DFT results

r2SCAN meta-GGA predicts that Rh on In's site in ZnInGaO4 in R3m has a QTAIM charge of the Rh atom with the defect in the +2 charge state of 1.83 e, a QTAIM charge of the Rh atom with the defect in the +1 charge state of 1.66 e and a QTAIM charge of the Rh atom with the defect in the 0 charge state of 1.38 e.

r2SCAN+rVV10 predicts that Rh at the W position (RhW) in 2H-WSe2 (remark: this charge state isn't settled) has a QTAIM charge of the Rh atom with the defect in the 0 charge state of 0.19 e.